Simulation summary

Compound	Symmetry	Theory	Remark	⟨dNN⟩ (Cr site, 12-fold coordination) [Å]
monoclinic Cr2Fe3Ni4	C2/m	DFT (PBEsol)	doubtful	2.468